{"compound": "LaBaTe₂", "space_group": "R3̄m", "system": "(0001) biaxial strain, ε_∥ = +2%, ε_⊥ = 0", "method": "r2SCAN+D3(BJ)", "density of states within about 0.2 eV of the Fermi level [states/eV per atom]": 0.539, "mean Fermi velocity [10⁵ m/s]": 4.986, "energy relative to the unstrained cell [meV/atom]": 8.706, "mean in-plane stress, positive in tension [GPa]": 1.778}